gallium antimonate (GaSbO4) [#65] was studied in HSE06, where its calculated band gap equals 3.05 eV.
Within HSE06, Bi3SbTe6 [#8] is found to have a calculated band gap of 0.79 eV.
Within r2SCAN+rVV10, CuAg2SbSe4 [#121] is found to have a calculated band gap of 0.00 eV.
Within HSE06, MnMgB2O5 [#2] is found to have a calculated band gap of 5.06 eV.
Within DD-r2SCANH with spin-orbit coupling, Ga2Ag2SeS3 [#5] is found to have a calculated band gap of 2.38 eV.
Within HSE06, PtSi3P2 [P1] is found to have a calculated band gap of 1.02 eV.
RbGe3NbO9 [#188] was studied in HSE06, where its calculated band gap equals 5.18 eV.
Within r2SCAN, Au4Pd4Sc [#139] is found to have a calculated band gap of 0.00 eV.